Computed values

We ran r2SCAN meta-GGA on hexagonal Al2Pt3Ba in P6/mmm and found that its net magnetization is 0.00 μB/atom.